Computed values

HB3O5 [Pc, #7]
functional: DFT-PBE
formation enthalpy: -2.1 eV per atom

Na2CuBi intermetallic [Cmcm, #63]
functional: DFT-r2SCAN
formation enthalpy: -0.3 eV per atom

FeV2O4 (iron vanadium oxide) [Fddd, #70]
functional: r²SCAN+U
formation enthalpy: -2.2 eV per atom

LaPdZn intermetallic [P-62m, #189]
functional: DFT-r2SCAN
formation enthalpy: -0.7 eV per atom